At the r²SCAN level, Au on Ta's site in amorphous Ta50C25N25 (mean over sites) (remark: not checked against measurements; a learned potential made the glass; some hops don't start from their lowest state; only 2 sites gave a value; sites were chosen for an easy hop of the host's atom) shows a vacancy exchange barrier with a neighboring Ta vacancy of 0.12 eV. At the r²SCAN level, Re at an Ta site in a-TaN (unweighted average over sites) (remark: not checked against measurements; a learned potential made the glass; other atoms move most in some hops; the electronic state varies in some hops; sites were chosen for an easy hop of the host's atom) shows a vacancy exchange barrier with a neighboring Ta vacancy of 1.18 eV.